{"compound": "WSSe", "system": "nanosheet", "method": "PBE", "remark": "doubtful", "electron affinity [eV]": 3.36}
{"compound": "Co", "space_group": "Fm-3m", "system": "(111) surface, 6.1 Å film", "method": "EAM (force field)", "surface energy [J m-2]": 2.41, "lab value": "Co (Fm-3m): mean surface energy 2.282 J/m² (high temperature, near melting point)"}
{"compound": "AgSe", "space_group": "F-43m", "system": "(110) surface, 6.3 Å film", "method": "PBE", "WF [eV]": 5.71}
{"compound": "W3S4Se2", "space_group": "Cm, #8", "system": "nanosheet, 2 monolayers", "method": "r2SCAN+D3(BJ)", "remark": "doubtful", "ionization potential (IP) [eV]": 4.83}